Compound	Symmetry	Theory	Result
ThPt$_{2}$Ge$_{2}$	#129	r2SCAN	net moment 0.00 μB/atom
CsV(SO4)2	P-3	r²SCAN+U	energy of formation -1.99 eV/atom
Sc$_{2}$PdPt$_{3}$Al$_{2}$	#224	PBE	bulk modulus 149 GPa
ErPtAl	P-62m	PBE	density 11.04 g/cm³; energy above competing phases 24 meV/atom; states at Fermi level 0.72 per eV per atom